DFT results

crystal & symmetry & system & theory & remark & ¹⁷O A$_{iso}$ [MHz] & uniaxial hyperfine constant b of the oxygen-17 nucleus (A∥ = a + 2b) [MHz] & ¹⁷O quadrupole coupling constant [MHz] & Voronoi spin population of the atom [electrons] \\
\hline
ordered Hf$_{0.5}$Zr$_{0.5}$O$_2$ & Pc & Ti-for-Hf substitution neighboring an Al-for-Hf substitution (Ti$_{Hf}$–Al$_{Hf}$), polar orthorhombic phase, Hf and Zr in alternate (001) planes, charge 0, spin 1/2, about C1 symmetry, nucleus: O with 1 Ti at 1.84 Å, 1 Zr at 2.26 Å and 1 Hf at 2.37 Å, 2.77 Å from the atom with the most spin & DD-PBE0 on HSE06 geometries & a lower, rearranged state exists & -6.64 & -5.91 & 1.85 & 0.034 \\